DFT results

According to r²SCAN, TiVRhGa (space group F-43m) has an average Bader charge of Ti of 1.26 e, an average Bader charge of V of 0.61 e, an average Bader charge of Rh of -1.63 e and an average Bader charge of Ga of -0.25 e.
At the r2SCAN+U level, CrF6GaTl2 (space group Pmmn) shows an average Bader charge of Tl of 0.86 e, an average Bader charge of Ga of 0.93 e, an average Bader charge of Cr of 2.03 e and an average Bader charge of F of -0.78 e.
At the r²SCAN level, Ca2CuPt3 (space group P63/mmc) shows an average Bader charge of Ca of 1.38 e, an average Bader charge of Pt of -0.95 e and an average Bader charge of Cu of 0.07 e.
At the r2SCAN+rVV10 level, Ir3La8PtTe4 (space group R-3m) shows an average Bader charge of La of 1.53 e, an average Bader charge of Ir of -1.85 e, an average Bader charge of Pt of -1.66 e and an average Bader charge of Te of -1.26 e.
At the r²SCAN level, LaPt2Ga5 (space group Immm) shows an average Bader charge of La of 1.62 e, an average Bader charge of Pt of -1.49 e and an average Bader charge of Ga of 0.27 e.
According to r²SCAN, Ge3Y4Zn (space group Pmm2) has an average Bader charge of Y of 1.55 e, an average Bader charge of Zn of -1.28 e and an average Bader charge of Ge of -1.64 e.
At the r2SCAN+rVV10 level, SrBr2·6H2O (space group P321) shows an average Bader charge of Sr of 1.72 e, an average Bader charge of O of -1.25 e, an average Bader charge of H of 0.60 e and an average Bader charge of Br of -0.72 e.
At the r²SCAN level, AgLa2Zr (space group P4/mmm) shows an average Bader charge of La of 0.82 e, an average Bader charge of Zr of -0.60 e and an average Bader charge of Ag of -1.04 e.